When AgAsF$_{6}$ (Fm$\bar{3}$m) is calculated with r2SCAN+rVV10, the density ρ is 3.46 g/cm3, the formation energy ΔE$_{cp}$ relative to the most competing phases is 50 meV atom⁻¹ and the cohesive energy per atom is 3.46 eV atom⁻¹. When Y$_{3}$Cu$_{2}$Ga (P2$_{1}$/m) is calculated with r2SCAN+rVV10, the density ρ is 5.86 g/cm3, the cohesive energy per atom is 4.43 eV atom⁻¹ and the total density of states (TDOS) at E$_{F}$ is 0.572 per eV per atom. When Zr$_{4}$Rh$_{2}$N (Fd$\bar{3}$m) is calculated with r2SCAN, the density ρ is 8.16 g/cm3, the cohesive energy per atom is 6.60 eV atom⁻¹ and the total density of states (TDOS) at E$_{F}$ is 0.883 per eV per atom. When cubic TaC is calculated with r2SCAN, the density ρ is 14.43 g/cm3, the cohesive energy per atom is 8.43 eV atom⁻¹ and the total density of states (TDOS) at E$_{F}$ is 0.304 per eV per atom. Experimentally, it has a density of 14.5 g/cm³ (NaCl type, X-ray density) and a cohesive energy of 8.49 eV per atom (NaCl type). We ran r2SCAN on CaAu$_{12}$ (I4/mmm) and found that its density ρ is 15.99 g/cm3, its formation energy ΔE$_{cp}$ relative to the most competing phases is 31 meV atom⁻¹, its cohesive energy per atom is 3.47 eV atom⁻¹ and its total density of states (TDOS) at E$_{F}$ is 0.23 per eV per atom. When Y2Se3 (Fddd) is calculated with r2SCAN, the density ρ is 4.73 g/cm3, the formation energy ΔE$_{cp}$ relative to the most competing phases is -94 meV atom⁻¹ and the cohesive energy per atom is 5.36 eV atom⁻¹. Measurements on it find a density of 5.13 g/cm³. We ran r2SCAN on MnPd$_{5}$Sb (P4/mmm) and found that its density ρ is 10.09 g/cm3, its formation energy ΔE$_{cp}$ relative to the most competing phases is 8 meV atom⁻¹, its cohesive energy per atom is 4.18 eV atom⁻¹ and its total density of states (TDOS) at E$_{F}$ is 0.26 per eV per atom. We ran r2SCAN on ScFeGe (P-62m) and found that its density ρ is 5.87 g/cm3, its formation energy ΔE$_{cp}$ relative to the most competing phases is 23 meV atom⁻¹, its cohesive energy per atom is 4.76 eV atom⁻¹ and its total density of states (TDOS) at E$_{F}$ is 0.24 per eV per atom. When ScGaO3 (P63cm) is calculated with r2SCAN+rVV10, the density ρ is 5.01 g/cm3, the formation energy ΔE$_{cp}$ relative to the most competing phases is -4 meV atom⁻¹ and the cohesive energy per atom is 6.19 eV atom⁻¹. When V$_{5}$GeSi$_{2}$ (I4/mcm) is calculated with r2SCAN, the density ρ is 6.01 g/cm3, the formation energy ΔE$_{cp}$ relative to the most competing phases is 33 meV atom⁻¹, the cohesive energy per atom is 5.10 eV atom⁻¹ and the total density of states (TDOS) at E$_{F}$ is 0.54 per eV per atom. We ran r2SCAN+rVV10 on Ba$_{2}$BiFeS$_{5}$ (Pnma) and found that its density ρ is 4.89 g/cm3, its formation energy ΔE$_{cp}$ relative to the most competing phases is -26 meV atom⁻¹ and its cohesive energy per atom is 4.49 eV atom⁻¹. We ran r2SCAN on Ba5Mg4Au4 (I4/m) and found that its density ρ is 6.52 g/cm3, its formation energy ΔE$_{cp}$ relative to the most competing phases is 32 meV atom⁻¹, its cohesive energy per atom is 2.88 eV atom⁻¹ and its total density of states (TDOS) at E$_{F}$ is 0.74 per eV per atom. We ran r2SCAN+rVV10 on scheelite-type HfGeO$_{4}$ and found that its density ρ is 8.51 g/cm3, its formation energy ΔE$_{cp}$ relative to the most competing phases is -17 meV atom⁻¹ and its cohesive energy per atom is 6.59 eV atom⁻¹. We ran r2SCAN on SrZrTeO$_{6}$ (P312) and found that its density ρ is 4.99 g/cm3, its formation energy ΔE$_{cp}$ relative to the most competing phases is 25 meV atom⁻¹ and its cohesive energy per atom is 5.51 eV atom⁻¹. When HeTi6Cr6As6 (Amm2) (no spin) is calculated with r2SCAN, the density ρ is 6.75 g/cm3, the cohesive energy per atom is 3.84 eV atom⁻¹ and the total density of states (TDOS) at E$_{F}$ is 0.494 per eV per atom. When LaNi$_{2}$SbO$_{6}$ (P$\bar{1}$) is calculated with r2SCAN+U+rVV10, the density ρ is 6.76 g/cm3 and the formation energy ΔE$_{cp}$ relative to the most competing phases is 106 meV atom⁻¹. We ran r2SCAN+D4 on AuGeSe (Pbcn) and found that its density ρ is 8.31 g/cm3 and its formation energy ΔE$_{cp}$ relative to the most competing phases is -38 meV atom⁻¹. When Tb$_{2}$Rh$_{3}$Ge (R$\bar{3}$m) is calculated with r2SCAN, the density ρ is 10.99 g/cm3, the formation energy ΔE$_{cp}$ relative to the most competing phases is -26 meV atom⁻¹ and the total density of states (TDOS) at E$_{F}$ is 0.51 per eV per atom. We ran r2SCAN on InGaN$_{2}$ (I$\bar{4}$2d) and found that its density ρ is 6.62 g/cm3, its formation energy ΔE$_{cp}$ relative to the most competing phases is 33 meV atom⁻¹ and its cohesive energy per atom is 4.05 eV atom⁻¹. We ran vdW-DF3-opt2 on Ga$_{2}$SeS (P$\bar{3}$m1) and found that its density ρ is 4.47 g/cm3 and its formation energy ΔE$_{cp}$ relative to the most competing phases is 11 meV atom⁻¹. We ran r2SCAN on Bi$_{2}$Pt$_{2}$O$_{7}$ (Fd$\bar{3}$m) and found that its density ρ is 10.79 g/cm3, its formation energy ΔE$_{cp}$ relative to the most competing phases is 11 meV atom⁻¹ and its cohesive energy per atom is 4.23 eV atom⁻¹. When Sc$_{2}$(SeO$_{3}$)$_{3}$ (P6$_{3}$/m) is calculated with r2SCAN, the density ρ is 3.51 g/cm3, the formation energy ΔE$_{cp}$ relative to the most competing phases is -32 meV atom⁻¹ and the cohesive energy per atom is 4.88 eV atom⁻¹. We ran r2SCAN on ErNi2B (P6222) and found that its density ρ is 9.41 g/cm3, its formation energy ΔE$_{cp}$ relative to the most competing phases is 13 meV atom⁻¹ and its total density of states (TDOS) at E$_{F}$ is 0.27 per eV per atom. We ran r2SCAN on LiAs (P2$_{1}$/c) and found that its density ρ is 3.74 g/cm3, its formation energy ΔE$_{cp}$ relative to the most competing phases is -11 meV atom⁻¹ and its cohesive energy per atom is 2.79 eV atom⁻¹. Experiment gives it a density of 3.77 g/cm³ (monoclinic, X-ray).